Simulation summary

r2SCAN meta-GGA gives VPd2Pt4 [C2/m] a cell volume per atom of 14.8 Å^3/atom. r²SCAN+rVV10 gives TlHgBr3 [P21/m] a CBM effective mass of 0.64 m0. r2SCAN meta-GGA gives Ti4Ta2NbMo2 [P-1] an average atomic basin volume of titanium from Bader analysis of 12.0 Å^3, an average atomic basin volume of tantalum from Bader analysis of 19.9 Å^3, an average atomic basin volume of niobium from Bader analysis of 20.2 Å^3 and an average atomic basin volume of molybdenum from Bader analysis of 22.2 Å^3. r²SCAN + SOC predicts that triclinic C12H14Cl2N2Pd [P-1] has a SOC-induced valence-band spin splitting of 0.00 meV, a valence-band spin-splitting coefficient α of 0.00 eV Å, a CB spin splitting of 0.00 meV and a linear spin-splitting coefficient of the conduction band of 0.00 eV Å. r2SCAN meta-GGA predicts that orthorhombic Mn2Pd2Pt [Immm] has a ħω_p of 3.72 eV, an RMS Fermi velocity of 4.45 ×10⁵ m/s, an electrical resistivity times electron MFP of 17.8 ×10⁻¹⁶ Ω m², a minimum plasma energy ħω_p of 3.06 eV, a largest principal plasma frequency of 4.08 eV and a ρ × λ (best axis) of 14.0 ×10⁻¹⁶ Ω m². r²SCAN+rVV10 predicts that SrYNiTe3 [C2/m] has an absolute value of the nuclear quadrupole coupling constant of nickel of 43.7 MHz and a highest-frequency Ni NQR line of 22.0 MHz. r2SCAN meta-GGA gives La2Pt4InGa3 [P-4m2] an absolute value of the nuclear quadrupole coupling constant of indium of 111 MHz and a highest-frequency In NQR line of 18.5 MHz. r²SCAN+rVV10 shifted to the HSE06 gap gives monoclinic SrPb5Br12 [C2/m] a direct optical absorption onset E_onset at 1 μm⁻¹ of 3.93 eV, a calculated absorption onset relative to the band gap of 0.53 eV, a direct optical absorption onset E_onset at 10 μm⁻¹ of 4.41 eV, an optical absorption coefficient for vertical transitions at a wavelength of 589 nm of 0.00 per μm and a η_max of an ideal 0.5 μm thick solar cell (direct transitions only) of 0.5 %.